Calculated properties

compound	case	method	remark	result
SiO2(101) (α-cristobalite, single SiOH: 4.9 nm⁻²)	N atom (in a molecule with no bond to the surface; bonded to 3 C and Al) of intact adsorbed AlH3(NMe3), adsorbed at an areal density of 0.61/nm²	r2SCAN+rVV10	-	r(N-C) 1.48 Å; r(N-Al) 1.99 Å; Δz above the uppermost heavy atom of the adsorbate-free surface 2.4 Å
hydroxylated (-111) surface of monoclinic HfO2 with 2.3 terminal and 2.3 bridging OH groups per nm²	N atom (bonded to C and Mo; one of 2 alike) of intact adsorbed Mo(NtBu)2(NMe2)2, adsorbed at an areal density of 0.57/nm²	r2SCAN+rVV10	-	r(N-C) 1.44 Å; r(N-Mo) 1.74 Å; Δz above the uppermost heavy atom of the adsorbate-free surface 2.7 Å
amorphous InGaZnO4 with 6.9 OH per nm²	N atom (in C8H18N2W; bonded to C and W) of the adsorbed product of the step O-H* + O-W(NtBu)2(NMe2)* → (O)2W(NtBu)2* + HNMe2 (earlier: W(NtBu)2(NMe2)2 binds at O-H and loses NMe2 as HNMe2), coverage 0.86 per nm²	r2SCAN+rVV10	one small patch, and a learned potential made the glass; the surface is metastable, as it has a lower form; the product may have lower forms	r(N-C) 1.44 Å; r(N-W) 1.75 Å; Δz above the uppermost heavy atom of the adsorbate-free surface 1.5 Å
bare AlN(10-10)	N atom (in C9H17HfN2; bonded to 2 C and Hf, and to Al of the surface; one of 2 alike) of reacted HfCp(NMe2)3 (split into C9H17HfN2 (on Al and N) and C2H6N (on Al)), coverage 0.59 per nm²	r2SCAN+rVV10	other products may be lower	r(N-C) 1.48 Å; r(N-Hf) 2.36 Å; adsorbate–surface N–Al bond length 1.95 Å; Δz above the uppermost heavy atom of the adsorbate-free surface 2.0 Å
Ta2O5 (amorphous, 4.7 surface OH per nm²)	N atom (bonded to 2 C, and to Ta of the surface) of intact adsorbed pyridine, adsorbed at an areal density of 0.79/nm²	r2SCAN+rVV10	one small patch, and a learned potential made the glass; the surface is metastable, as it has a lower form	r(N-C) 1.34 Å; adsorbate–surface N–Ta bond length 2.33 Å; Δz above the uppermost heavy atom of the adsorbate-free surface -1.8 Å
hydroxylated bixbyite In2O3(111), with 3.4 bridging OH per nm²	N atom (in C4H13N2OSn; bonded to 2 C and Sn; accepting an H bond from O) of the adsorbed product of the step O-Sn(NMe2)3* + H2O → O-Sn(NMe2)2(OH)* + HNMe2 (earlier: Sn(NMe2)4 binds at O-H and loses NMe2 as HNMe2), coverage 0.56 per nm²	r2SCAN+rVV10	the product may have lower forms	r(N-C) 1.47 Å; r(N-Sn) 2.12 Å; hydrogen-bond distance to the H of the donor O–H group 1.52 Å; Δz above the uppermost heavy atom of the adsorbate-free surface 1.7 Å
bare Cu(111) surface	N atom (bonded to 2 C and Si, and to Cu of the surface; one of 2 alike) of intact adsorbed SiMe(NMe2)3, adsorbed at an areal density of 1.14/nm²	r2SCAN+rVV10	-	r(N-C) 1.48 Å; r(N-Si) 1.78 Å; adsorbate–surface N–Cu bond length 2.34 Å; Δz above the uppermost heavy atom of the adsorbate-free surface 2.5 Å
bare rutile SnO2(110)	N atom (in C2H6N; bonded to 2 C, and to Sn of the surface) of reacted HfCp(NMe2)3 (split into C9H17HfN2 (on O) and C2H6N (on Sn)), coverage 0.78 per nm²	r2SCAN+rVV10	other products may be lower	r(N-C) 1.46 Å; adsorbate–surface N–Sn bond length 2.10 Å; Δz above the uppermost heavy atom of the adsorbate-free surface 0.8 Å